Simulation summary

crystal & space group & functional & result \\
\hline
GeLa$_2$P$_3$Pd$_4$ & P-4m2 & r2SCAN meta-GGA & formation enthalpy -1.03 eV per atom \\
C18H14Cl2CoN4 & Pc & r2SCAN+rVV10 & energy separation between the spin-up and spin-down valence band maxima 0.76 eV; energy separation between the spin-up and spin-down conduction band minima 1.01 eV \\